cubic Mo3Si [Pm-3n, No. 223], V_Mo–Br complex, Br next to 6 Mo and 3 Si by PBEsol on rescaled r2SCAN geometries (remark: not checked against measurements; the small cell strains the interstitial, raising its energy) -> interstitial Br–vacancy binding energy without zero-point correction (positive = attractive) 7.41 eV, Eb(Br–vacancy) for interstitial Br (positive = bound, incl. r²SCAN ZPE) 7.43 eV
orthorhombic MoN [Pnma, No. 62], V_N–Br complex, Br next to 6 Mo and 8 N by DFT (r2SCAN) (remark: not checked against measurements; the small cell strains the interstitial, raising its energy) -> interstitial Br–vacancy binding energy without zero-point correction (positive = attractive) 4.06 eV, binding energy Eb between the vacancy and the Br interstitial (zero-point vibrations included, positive if binding is favourable) 4.05 eV